Calculated properties

HSE06 hybrid DFT gives a (0001)-oriented slab of Ag3 Mg1 (about 7 Å thick, with Zn for the outermost Ag) (remark: doubtful) a DOS near E<sub>F</sub> (about ±0.2 eV) of 0.381 states/eV per atom.

HISS predicts that a (100) slab of O3 Si1 Zn1 (Pnma) (9.8 Å film) has a valence band maximum below the vacuum level of 7.99 eV.